DFT results

Formula; Case; Theory; Remark; Minimum pseudocubic lattice parameter [angstrom]; Intermediate pseudocubic lattice constant [angstrom]; Longest pseudocubic lattice constant [angstrom]
polar orthorhombic (Pca21) ZrO₂ with Ge on 6.25% of the cation sites; εxx = εyy = +1% referred to the polar phase's (001) plane, this phase's own lowest-energy orientation, one SQS realization, Zr₃₀Ge₂O₆₄; GGA-PBEsol; not checked against measurements; 5.007; 5.083; 5.332
antipolar orthorhombic (Pbca) Hf0.5Zr0.5O2 with Er on 6.25% of the cation sites and compensating vacancies on 1.56% of the O sites; stress-free, one quasi-random Hf15Zr15Er2O63 cell; r²SCAN; not checked against measurements; 5.042; 5.107; 5.261
HfO₂ with the monoclinic P21/c structure, Al acceptors on 12.5% of the cation sublattice, O-site vacancies (3.12%) providing charge compensation; εxx = εyy = -2% referred to the polar phase's (111) plane, this phase's own lowest-energy orientation, one SQS realization, Hf₂₈Al₄O₆₂; r2SCAN+rVV10; not checked against measurements; 5.015; 5.086; 5.304
Ce-doped monoclinic HfO₂ (P21/c) with 12.5% of cation sites substituted; εxx = εyy = 0% referred to the polar phase's (001) plane, this phase's own lowest-energy orientation, one SQS realization, Hf₂₈Ce₄O₆₄; r2SCAN+rVV10; not checked against measurements; 5.073; 5.272; 5.293
Hf₀.₅Zr₀.₅O₂ with the monoclinic P21/c structure, Bi acceptors on 18.8% of the cation sublattice, O-site vacancies (4.69%) providing charge compensation; fully relaxed, single Hf₁₃Zr₁₃Bi₆O₆₁ SQS; r²SCAN; not checked against measurements; 5.215; 5.247; 5.424
(Y,Ga):Hf₀.₅Zr₀.₅O₂, tetragonal P42/nmc, 3.12% Y plus 3.12% Ga cation-site substitution with compensating vacancies on 1.56% of O sites; fully relaxed, single Hf₁₅Zr₁₅YGaO₆₃ SQS; GGA-PBEsol; not checked against measurements; 5.069; 5.074; 5.171
monoclinic (P21/c) HfO2 with Sc on 12.5% of the cation sites and F on 6.25% of the anion sites; stress-free, one quasi-random Hf28Sc4O60F4 cell; r2SCAN+rVV10; not checked against measurements; 5.105; 5.166; 5.276
t-phase HfO₂ (P42/nmc) with 3.12% Sr (cation-site basis) and 1.56% compensating O vacancies (O-site basis); εxx = εyy = +1% referred to the polar phase's (111) plane, this phase's own lowest-energy orientation, one SQS realization, Hf₃₁SrO₆₃; LDA; "not checked against measurements; the tetragonal cell is distorted, and is tetragonal only on average"; 5.048; 5.060; 5.110